Computed values

We ran HSE06 hybrid DFT on Li12Cu3Se2Br13 (P1, No. 1) (two solute atoms near each other) (remark: doubtful: it includes the strain energy of another functional's geometry) and found that its interaction energy of the pair (negative for attraction) is -0.259 eV.
We ran GGA-PBEsol on Ga6Al15Si2P19 (P1, No. 1) (dopants far apart) (remark: doubtful: the reference from which the result counts may be unsound) and found that its interaction energy of the pair (negative for attraction) is -0.235 eV.
We ran GGA-PBEsol on Bi2Si3O8Br (P1, No. 1) (dopants far apart) (remark: doubtful: the cells may be in different spin or electronic states, so their differences needn't come from the stated change) and found that its interaction energy of the pair (negative for attraction) is -3.955 eV.
We ran r2SCAN+SOC on Sr9YAg4Zn2 (Cm, No. 8) (dopants far apart) (remark: doubtful: it includes the strain energy of another functional's geometry) and found that its interaction energy of the pair (negative for attraction) is -0.048 eV.
We ran HSE06 hybrid DFT on Co6Al5CdSi3 (C2/m, No. 12) (two solute atoms near each other) (remark: doubtful: it includes the strain energy of another functional's geometry) and found that its interaction energy of the pair (negative for attraction) is -0.268 eV.
We ran PET-OMat-S (machine-learned potential) on Ir3Rh15Al16Ga2 (P1) (middle pair) and found that its interaction energy of the pair (negative for attraction) is -0.035 eV.
When Hg6Zn3TeS5Se3 (P1, No. 1) (middle dopant–dopant configuration) is calculated with r2SCAN+rVV10 (remark: doubtful: the reference from which the result counts may be unsound), the interaction energy of the pair (negative for attraction) is -0.046 eV.
When Mg12CSe11 (P1) (close pair) is calculated with r2SCAN meta-GGA (remark: doubtful: the cells may be in different spin or electronic states, so their differences needn't come from the stated change), the interaction energy of the pair (negative for attraction) is -0.811 eV.
When NaTi7Al4N4 (Pm, No. 6) (two solute atoms near each other) is calculated with r2SCAN meta-GGA (remark: doubtful), the interaction energy of the pair (negative for attraction) is -0.213 eV.
When K4Y2Sb2Se7I (P1, No. 1) (middle dopant–dopant configuration) is calculated with GGA-PBEsol (remark: doubtful), the interaction energy of the pair (negative for attraction) is -0.173 eV.
We ran HSE06+D3(BJ) on Hg7BiO8 (P1) (middle pair) (remark: doubtful: it includes the strain energy of another functional's geometry) and found that its interaction energy of the pair (negative for attraction) is -1.265 eV.
We ran r2SCAN meta-GGA on La6Rh10Pt2Ga3As9 (C2) (middle pair) (remark: doubtful: the cells may differ in a second way, such as a distortion that only some of them made, so their differences needn't come from the stated change) and found that its interaction energy of the pair (negative for attraction) is -0.251 eV.
When Ta4ScV7 (C2221, No. 20) (middle dopant–dopant configuration) is calculated with PET-OMat-S (machine-learned potential) (remark: doubtful: the cell, or its vacuum, may be too small for this result), the interaction energy of the pair (negative for attraction) is -0.285 eV.
When Mg2Ga10B3N3P12 (P1, No. 1) (two solute atoms near each other) is calculated with GGA-PBEsol (remark: doubtful: the cells may differ in a second way, such as a distortion that only some of them made, so their differences needn't come from the stated change), the interaction energy of the pair (negative for attraction) is 1.733 eV.
When B24C5As (Cm, No. 8) (middle dopant–dopant configuration) is calculated with AM05 (remark: doubtful: it includes the strain energy of another functional's geometry), the interaction energy of the pair (negative for attraction) is 0.257 eV.
When Na10Pd5S9O (P1, No. 1) (middle dopant–dopant configuration) is calculated with GGA-PBEsol, the interaction energy of the pair (negative for attraction) is -0.069 eV.